At the HSEsol level, a tetragonal Ta4Ru3Al(110) slab in P4/mmm (film 6.3 angstroms in thickness) shows a calculated band gap of 0.00 eV.
At the MACE-MPA-0+D3(BJ) (machine-learned potential) level, In4AlAs5 in I-4 shows an elastic stiffness coefficient c44 of 35.30 GPa, a VRH Poisson's ratio of 0.336, an empirical Vickers hardness estimate of 3.461 GPa, a longitudinal sound speed in the polycrystalline material of 4.215 km s⁻¹, a transverse wave speed cT in a polycrystalline solid of 2.095 km s⁻¹ and a θD^el of 232.2 K.
According to HSE, the (010) surface of Co2Hf3Ge4 in C2/m (7.9 Å film) has a magnetic moment of 0.32 μB/atom.
According to HISS, cubic CoRh7Al8 in Fd-3m (far configuration) (remark: doubtful: it includes the strain energy of another functional's geometry) has an E(pair) − E(isolated defects) of 0.002 eV.
According to r2SCAN+SOC, a monoclinic Y5SiSe5(100) slab in C2/m (film 6.1 angstroms in thickness) has a mean density of states in a window of roughly ±0.2 eV centred on EF of 0.249 states/eV per atom.
According to DFT-LDA, orthorhombic HfTiSi in Pnma (remark: doubtful: it includes the strain energy of another functional's geometry) has a formation energy of -0.75 eV/atom.
At the GAM level, a rhombohedral CsInBr3(10-10) slab in R-3 (film 7.0 angstroms in thickness) (remark: doubtful: it includes the strain energy of another functional's geometry) shows a surface energy per unit area of 0.08 J m-2.
According to GGA-PBEsol, S replacing O (S_{O}) (next to 3 Ni) in monoclinic Ni3Zn2O8 in C2/m (6.25% S-doped) has a total spin magnetic moment of the cell of 1.999 μ_B and a largest atomic spin magnetic moment of 0.422 μ_B.
According to GGA-PBEsol, the (11-20) surface of In4PAs3 in R-3m (5.9 Å film) has a mean density of states in a window of roughly ±0.2 eV centred on EF of 0.753 states/eV per atom.
At the HISS level, a thin (101)-oriented layer of Ta3B2 (ca. 9 Å thick, outermost tantalum exchanged for niobium) shows a mean density of states in a window of roughly ±0.2 eV centred on EF of 0.297 states/eV per atom.
According to r²SCAN, the (110) surface of Cr4SnS8 in F-43m (10.6 Å film) has a surface energy per unit area of 0.93 J m-2.
According to r²SCAN, CaMg5AlGa in C2/c has a calculated band gap of 0.00 eV.
According to GGA-PBEsol, Cu9Co2Sb in P-3m1 (remark: not the ground state) has a V/N of 12.1 Å^3/atom.
At the GGA-PBEsol level, a neutral Li interstitial (Li_{i}) in tetragonal CaCuO2 in P4/mmm (32 atoms per supercell) shows a mean density of states in a window of roughly ±0.4 eV centred on EF of 0.162 states/eV per atom.
At the DFT-LDA level, a tetragonal Mg3AuAg2(110) slab in P4/mmm (film 9.3 angstroms in thickness) (remark: doubtful: it includes the strain energy of another functional's geometry) shows a surface energy per unit area of 1.19 J m-2.
At the r²SCAN level, Ag5Bi2O6 in P-31m shows a lattice parameter a of 6.084 Å and a lattice parameter c of 6.437 Å.
At the HSE level, cubic Sc4Rh7Ge6 in Im-3m shows a mean density of states in a window of roughly ±0.4 eV centred on EF of 0.330 states/eV per atom.
At the HSE level, tetragonal MgIrGe in P4/nmm shows a mean density of states in a window of roughly ±0.4 eV centred on EF of 0.318 states/eV per atom.
According to vdW-DF-cx, the (010) surface of BaWN3 in C2/m (5.8 Å film) has a VBM depth below vacuum of 2.33 eV.
According to LAK, TiAu4 in I4/m (remark: doubtful: the average over energy may be far from the value at the Fermi level itself, and can even change the other way) has a mean density of states in a window of roughly ±0.4 eV centred on EF of 0.688 states/eV per atom.
At the MS-PBEl level, cubic KAg3ZrS4 in P-43m shows a V/N of 28.0 Å^3/atom.
At the r²SCAN level, Ag10In3SnSb2 in Pm shows a lattice parameter a of 8.510 Å, a b-axis length of 4.287 Å and a lattice parameter c of 9.256 Å.
According to r²SCAN, a neutral Ir-on-Sn antisite defect (Ir_{Sn}) in cubic TiMnIrSn in F-43m (32 atoms per supercell) (remark: doubtful: the moment doesn't fit the electron count, so bands are partly filled on this k-mesh) has a total spin magnetic moment of the cell of 23.35 μ_B and a largest atomic spin magnetic moment of 3.527 μ_B.
At the v2-sregTM level, a rhombohedral PdAu12In6(0001) slab in R-3 (film 8.0 angstroms in thickness) shows a work function of 4.54 eV.
According to HSE06+D3(BJ), monoclinic silicon disulfide in P21/c has a calculated widest DOS gap near the Fermi level EF of 4.115 eV and a calculated HOMO-LUMO energy gap ΔEHL of 4.115 eV.
At the r²SCAN level, orthorhombic Ti5Mo3 in Pmm2 shows a lattice parameter a of 3.178 Å, a b-axis length of 6.359 Å, a lattice parameter c of 6.473 Å, a mass density of 6.692 g/cm3, a mean nearest-neighbor separation of 2.697 Å and an average bond length from Mo to its 8 closest atoms of 2.705 Å.
According to MS-B86bl, Ag replacing In (Ag_{In}) (site 2 of 3) in tetragonal Cu2In3Ga in P-4m2 (1 in every 12 substituted) (remark: doubtful: it includes the strain energy of another functional's geometry) has a substitution energy of 0.22 eV.
According to r2SCAN-L, a neutral vacant La site (Va_{La}) in tetragonal La2Ir3PdSi4 in P-4m2 (30 atoms per supercell) has a mean density of states in a window of roughly ±0.4 eV centred on EF of 0.606 states/eV per atom.
According to r²SCAN, a monoclinic KScTi2O6(001) slab in C2/c (film 5.9 angstroms in thickness) has a surface energy per unit area of 0.51 J m-2.
At the HISS+SOC level, the (100) surface of Hg2Zn3S4Se in I-4m2 (5.9 Å film) shows a VBM depth below vacuum of 6.49 eV.
According to HSE, a neutral vacant Ti site (Va_{Ti}) (site 1 of 4) in monoclinic ZrNbTi6Si8 in P2/m (supercell size: 32 atoms, reference: pure elements) (remark: doubtful: it includes the strain energy of another functional's geometry) has an E_f of 2.26 eV.
At the HSE level, a neutral vacant Ru site (Va_{Ru}) in hexagonal Sc3Ru2IrAl3 in P-62m (27 atoms per supercell) shows a mean density of states in a window of roughly ±0.4 eV centred on EF of 0.505 states/eV per atom.